Calculations on a C atom (bonded to 3 H and N; C-N 1.45 Å; one of 4 alike) of intact adsorbed HfCp(NMe2)3 on hydroxylated wurtzite ZnO(0001) surface with 5.6 OH per nm² in bridge sites (adsorption density 0.92 nm⁻²) with r²SCAN ΔSCF on r²SCAN+rVV10 geometries (remark: not checked against measurements; the slab has an unscreened polarization field; partly dissociated, with a bond stretched by over 18%; a bond of the surface opens) yield a C 1s binding energy shift vs. C bound to 3 H and N in HfCp(NMe2)3 vapor of -2.89 eV, a C 1s BE shift (initial-state only, vs. C bound to 3 H and N in CpHf(NMe2)3 gas) of -2.04 eV and an electronic relaxation component of the C 1s core-electron binding energy (CEBE) shift from C coordinated by 3 H and one N in gas-phase (C5H5)Hf[N(CH3)2]3 of -0.85 eV.
With r²SCAN ΔSCF on r²SCAN+rVV10 geometries, we obtain for a C atom (bonded to 3 H and N; one of 4 alike) of intact adsorbed SiMe2(NMe2)2 on amorphous HfO2 with 6.7 F per nm² (coverage 0.84 per nm²) (remark: not checked against measurements; one small patch, and a learned potential made the glass; the surface is metastable, as it has a lower form) a C 1s core-electron binding energy shift (ΔCEBE) from C with 3 H and one N as bonded neighbors in an isolated Me2Si(NMe2)2 molecule of 0.68 eV, an initial-state C 1s CLS (ref.: C bonded to 3 H and N in gas-phase BDMADMS) of 1.69 eV and a final-state effect on the carbon 1s binding energy shift measured from C with 3 H and one N as bonded neighbours in Me2Si(NMe2)2 vapour of -1.01 eV.
With PBEsol ΔSCF on HSE06 geometries, we obtain for a C atom (bonded to 4 Si at 1.86 to 2.00 Å; 2.8 Å from the defect's centre; 1.3 Å into the 4H-SiC from the interface at the Si face (0001) of 4H-SiC) at interstitial H (charge -1; 1.5 Å into the amorphous SiO2 from the interface at the Si face (0001) of 4H-SiC) in a stack of 4H-SiC with a nitrided SiO2 dielectric on its polar faces (remark: atoms' shifts narrowly missed their lab check; one small model of the interface; includes a wider rearrangement of the stack; atoms move off their sites) a C 1s binding energy shift with respect to the same atom without the defect of 0.49 eV, an initial-state contribution to the C 1s core-level shift relative to the same atom without the defect of 0.69 eV and a final-state relaxation contribution to the C 1s BE shift vs. the same atom with no defect of -0.20 eV.
Calculations on a C atom (in C16H41HfN4; bonded to 2 H, N and C; one of 8 alike) of reacted Hf(NEt2)4 (turned into C16H41HfN4 (with H from the slab, on O)) on (101)-oriented α-cristobalite SiO2 with a single-silanol surface concentration of 4.9 × 10¹⁴ cm⁻² (adsorption density 0.61 nm⁻²) with HSE06 ΔSCF on r²SCAN+rVV10 geometries (remark: not checked against measurements; other products may be lower) yield a core-level C 1s binding-energy shift (relative to C bonded to 2 H, N and C in gaseous Hf(NEt2)4, a mean over 8 such atoms) of -0.29 eV.
With PBEsol ΔSCF on r²SCAN+rVV10 geometries, we obtain for a C atom (in C11H19O2; bonded to H and 2 C) of reacted 2,2,6,6-tetramethyl-3,5-heptanedione (enol) (split into C11H19O2 (on Cu) and H (on O)) on Cu2O(111) (clean surface) (adsorption density 0.81 nm⁻²) (remark: not checked against measurements; another termination may be more stable; the surface is metastable, as it has a lower form; includes a rearrangement of the slab; other products may be lower; less sure, as electrons probably drifted into a level that the hole pulls down) a core-level C 1s binding-energy shift (relative to C bonded to H and 2 C in gaseous Hthd) of -0.54 eV.
With HSE06 ΔSCF on r²SCAN+rVV10 geometries, we obtain for a C atom (in C4H10GaO; bonded to 2 H, O and C) of the adsorbed product of the step O-GaEt2* + N2O → O-GaEt(OEt)* + N2 (earlier: GaEt3 binds at O-H and loses Et as C2H6) on hydroxylated (010) face of beta-Ga2O3 bearing 5.8 terminal and 5.8 bridging OH groups per square nanometer (adsorption density 0.73 nm⁻²) (remark: not checked against measurements; the product may have lower forms) a shift in carbon 1s binding energy from that of carbon bonded to 3 H and one C in gaseous triethylgallium (TEG) of 1.06 eV.
Calculations on a C atom (in C3H9Si; bonded to 3 H and Si; one of 3 alike) of reacted SiMe3F (split into C3H9Si (on O) and F (on Zr)) on bare monoclinic ZrO2(-111) (coverage 0.75 per nm²) with r²SCAN ΔSCF on r²SCAN+rVV10 geometries (remark: not checked against measurements; other products may be lower) yield a core-level C 1s binding-energy shift (relative to C bonded to 3 H and Si in gaseous SiMe3F) of -0.94 eV, an initial-state part of the C 1s shift (relative to C bonded to 3 H and Si in gaseous SiMe3F) of 0.40 eV and a final-state (screening) part of the C 1s shift (relative to C bonded to 3 H and Si in gaseous SiMe3F) of -1.34 eV.
With HSE06 ΔSCF on r²SCAN+rVV10 geometries, we obtain for a C atom (in C9H24HfN3; bonded to 3 H and N; one of 3 alike) of the adsorbed product of the step O-H* + Hf(NEtMe)4 → O-Hf(NEtMe)3* + HNEtMe on hydroxylated α-Al2O3(0001), with 15.3 bridging OH per nm² (coverage 0.73 per nm²) (remark: not checked against measurements; the product may have lower forms) a C 1s core-level shift (CLS) vs. C bonded to 3 H and N in gas-phase TEMAH, averaged over 4 such atoms of -1.51 eV.
Calculations on a C atom (bonded to H and 2 C) of intact adsorbed RuCp2 on clean β-Si3N4(0001) surface (adsorption density 0.67 nm⁻²) with HSE06 ΔSCF on r²SCAN+rVV10 geometries (remark: not checked against measurements; the surface is metastable, as it has a lower form; partly dissociated, with a bond stretched by over 18%; less sure, as electrons probably drifted into a level that the hole pulls down) yield a core-level C 1s binding-energy shift (relative to C bonded to H, 2 C and Ru in gaseous RuCp2) of -0.01 eV.
Calculations on a C atom (in C6H18N3Ti; bonded to 3 H and N; C-N 1.44 Å) of the adsorbed product of the step Ti(NMe2)4 → Ti(NMe2)3* + NMe2* on pristine ruthenium (0001) substrate (adsorption density 0.99 nm⁻²) with RPBE ΔSCF on r²SCAN+rVV10 geometries (remark: not checked against measurements; the product may have lower forms; the hole is probably overscreened in this small cell) yield a core-level C 1s binding-energy shift (relative to C bonded to 3 H and N in gaseous Ti(NMe2)4, a mean over 8 such atoms, after adding the adsorbate-free surface's work function) of -0.37 eV.
With PBEsol ΔSCF on r²SCAN+rVV10 geometries, we obtain for a C atom (in C4F5; bonded to 2 F and C; C-F 1.31 Å, C-C 1.33 Å) of reacted hexafluorobutadiene (split into C4F5 (on Si) and F (on Si)) on F-terminated Si(100)-(2×1) (one F per dimer atom) (adsorption density 0.85 nm⁻²) (remark: not checked against measurements; other products may be lower) a BE(C 1s) − BE(C 1s, C bonded to 2 F and C in C4F6 gas) of -1.24 eV.
With HSE06 ΔSCF on r²SCAN+rVV10 geometries, we obtain for a C atom (bonded to 3 H and O) of intact adsorbed MeOH on chlorinated rutile TiO2(110), with 2.6 terminal Cl and 2.6 bridging Cl per nm² (adsorption density 0.87 nm⁻²) (remark: not checked against measurements) a C 1s CLS (reference: C bonded to 3 H and O in gas-phase MeOH) of 0.17 eV.